## TaNbNi2Al4 (space group Cm)
BEEF-vdW results
remark: doubtful: it includes the strain energy of another functional's geometry
energy of formation: -0.25 eV per atom

## Pt<sub>2</sub>RhRu<sub>3</sub> (space group P3m1, No. 156)
r2SCAN meta-GGA results
lattice constant a: 2.718 Å
lattice constant c: 13.30 Å
density: 15.54 g/cm³
mean distance to the nearest neighbour: 2.648 Å
shortest distance between two atoms: 2.596 Å

## CuPdSc<sub>2</sub> (space group Fm-3m, No. 225), neutral vacancy on the Cu sublattice, supercell size: 32 atoms, reference: pure elements
MS0 results
remark: doubtful: it includes the strain energy of another functional's geometry
defect formation energy: 1.04 eV

## Al<sub>4</sub>CuIr<sub>3</sub>La<sub>2</sub> (space group C222, No. 21), Ga dopant on an Al site (site 2 of 3), on 1 of 12 sublattice sites
optB88-vdW results
density of states within about 0.4 eV of the Fermi level: 0.624 states/eV per atom